Simulation summary

α-cristobalite SiO2(101) with 4.9 single silanols per nm², O atom (in C3H11HfO6Ti; bonded to H and Hf; one of 2 alike) of the adsorbed product of the step Hf-O-H* + Ti(OMe)4 → Hf-O-Ti(OMe)3* + MeOH (earlier: HfCl4 binds at O-H and loses Cl as HCl, then H2O replaces the grafted group's Cl with OH, releasing HCl (three times)), coverage 0.61 per nm²
functional: r2SCAN ΔSCF on r2SCAN+rVV10 geometries
remark: its lab check passed, but had no case like this; the product may have lower forms
oxygen 1s ionisation energy referred to the adsorbate-free surface's vacuum level after calibration against a single measured line: 537.43 eV
ΔE$_{B}$(O 1s) relative to the substrate line: -0.55 eV
initial-state contribution to the substrate-referenced oxygen 1s binding-energy shift: -0.56 eV
final-state contribution to the O 1s core-level shift relative to the substrate peak: 0.01 eV